First-principles data

* CaRh2Al2 in P4/nmm, (100) surface, 6.4 Å film: r2SCAN mean distance to the nearest neighbour 2.539 Å, distance between the film's outermost nuclei 4.335 Å, shortest distance between two atoms 2.378 Å
* ZrAuZn2 in Fm-3m, (110) surface, 9.0 Å film: r2SCAN mean distance to the nearest neighbour 2.738 Å, distance between the film's outermost nuclei 7.949 Å, shortest distance between two atoms 2.641 Å
* LaIrGe in P213, (001) surface, 12.9 Å film: r2SCAN mean distance to the nearest neighbour 2.570 Å, distance between the film's outermost nuclei 11.64 Å, shortest distance between two atoms 2.359 Å
* hexagonal NbCrSi in P-62m, (10-10) slab, 11.4 Å slab: PBEsol mean distance to the nearest neighbour 2.451 Å, distance between the film's outermost nuclei 9.914 Å, shortest distance between two atoms 2.321 Å
* monoclinic Hf2Ti2N3 in C2/m, (001) slab, 15.2 Å slab: r2SCAN mean distance to the nearest neighbour 2.091 Å, distance between the film's outermost nuclei 13.57 Å, shortest distance between two atoms 1.955 Å
* monoclinic PdAu2Sn2Sb2 in C2/m, (110) slab, 11.9 Å slab: r2SCAN mean distance to the nearest neighbour 2.710 Å, distance between the film's outermost nuclei 10.66 Å, shortest distance between two atoms 2.685 Å
* monoclinic AgCuO2 in P21/c, (001) slab, 9.6 Å slab: PBEsol mean distance to the nearest neighbour 1.900 Å, distance between the film's outermost nuclei 8.456 Å, shortest distance between two atoms 1.803 Å
* monoclinic Hf3TaSe8 in P2/m, 2D sheet, 2-layer: r2SCAN+D3(BJ) mean distance to the nearest neighbour 2.633 Å, height between the outermost atoms 9.417 Å, mean spacing of the layers 6.230 Å